DFT results

compound	case	theory	remark	result
single Cl atom inserted into amorphous Ta₄N₅	in one cell, at the most stable site, with nearby atoms Ta 2.40, Ta 2.50, N 2.52, Ta 2.52, N 2.69, N 2.72, Ta 2.82, Ta 2.95 Å away, without zero-point energy	PBEsol on rescaled r2SCAN geometries	not checked against measurements; a most stable site has a host atom moved to another place, and a lower one may have been missed; a learned potential made the glass	solution energy at the most stable site (per atom, from Cl2 gas) -0.65 eV
single O atom inserted into amorphous Ru₇₀Ta₃₀	in one cell, at the most stable site, with nearby atoms Ta 2.06, Ta 2.07, Ta 2.13, Ru 2.14, Ru 2.23 Å away, without zero-point energy	PBEsol on rescaled r2SCAN geometries	not checked against measurements; a learned potential made the glass	solution energy at the most stable site (per atom, from triplet O2 gas) -2.40 eV
single C atom inserted into amorphous W₂N	in one cell, at the most stable site, with nearby atoms W 2.04, W 2.05, W 2.17, W 2.21, W 2.22, W 2.42 Å away, without zero-point energy	PBEsol on rescaled r2SCAN geometries	not checked against measurements; a learned potential made the glass	solution energy at the most stable site (per atom, from diamond) -0.38 eV
single O atom inserted into amorphous Ta₃₆Si₁₄N₅₀	in one cell, at the most stable site, with nearby atoms Si 1.73, Ta 2.00, Ta 2.64 Å away, without zero-point energy	PBEsol on rescaled r2SCAN geometries	not checked against measurements; a learned potential made the glass	solution energy at the most stable site (per atom, from triplet O2 gas) -3.96 eV
single F atom inserted into amorphous MoN	in one cell, at the most stable site, with nearby atoms Mo 2.14, Mo 2.16, N 2.53 Å away, without zero-point energy	RPBE on rescaled r2SCAN geometries	not checked against measurements; a learned potential made the glass	solution energy at the most stable site (per atom, from F2 gas) -2.79 eV
an extra H atom in amorphous Cu50Zr50	in one cell, at the most stable site, with nearby atoms Zr 2.04, Zr 2.08, Zr 2.11, Zr 2.11 Å away, without zero-point energy	PBEsol on rescaled r2SCAN geometries	the same calculation in r2SCAN missed its lab check on diffusion barriers; a learned potential made the glass	solution energy at the most stable site (per atom, from H2 gas) -1.05 eV
single N atom inserted into amorphous TiSi	not ZPE-corrected, mean across cells	RPBE on rescaled r2SCAN geometries	not checked against measurements; a site's energy may be too low, if the glass itself settled; a learned potential made the glass	solution energy at the most stable site (per atom, from N2 gas) -1.59 eV
single H atom inserted into amorphous MoN	in one cell, at the most stable site, with nearby atoms N 1.03, Mo 2.48, N 2.61 Å away, without zero-point energy	PBEsol on rescaled r2SCAN geometries	not checked against measurements; a learned potential made the glass	solution energy at the most stable site (per atom, from H2 gas) -0.45 eV
an extra N atom in amorphous Ti37Al27C36	mean over cells, without zero-point energy	PBEsol on rescaled r2SCAN geometries	not checked against measurements; the glass itself settled at a site, which makes this unsure; a learned potential made the glass	solution energy at the most stable site (per atom, from N2 gas) -2.24 eV
an extra H atom in amorphous Ni50Zr50	in one cell, at the most stable site, with nearby atoms Zr 2.05, Zr 2.09, Zr 2.16, Zr 2.16 Å away, without zero-point energy	PBEsol on rescaled r2SCAN geometries	the same calculation in r2SCAN missed its lab check on diffusion barriers; a learned potential made the glass	solution energy at the most stable site (per atom, from H2 gas) -0.92 eV
single O atom inserted into amorphous Ta₅₀C₂₅N₂₅	single cell, lowest-energy site, Ta neighbors at 2.11, 2.13, 2.14 and 2.38 Å, no ZPE	PBEsol on rescaled r2SCAN geometries	not checked against measurements; a most stable site has a host atom moved to another place, and a lower one may have been missed; a learned potential made the glass	solution energy at the most stable site (per atom, from triplet O2 gas) -4.10 eV
an extra H atom in amorphous Ir45Ta55	in one cell, at the most stable site, with nearby atoms Ta 1.90, Ta 1.94, Ta 1.97, Ta 2.29 Å away, without zero-point energy	r2SCAN	this method missed its lab check on diffusion barriers; a learned potential made the glass	solution energy at the most stable site (per atom, from H2 gas) -0.37 eV